Calculated properties

1. a-InGaZnO4 obtained at a quenching rate of 270 K ps⁻¹, In atom (bonded to 6 O at 2.11 to 2.39 Å), defect-free, quenched sample 3: r2SCAN (remark: such values missed their lab check, which had only other elements; a learned potential made the glass) ¹¹⁵In NMR quadrupolar coupling parameter C_Q -227 MHz, quadrupole asymmetry parameter η 0.79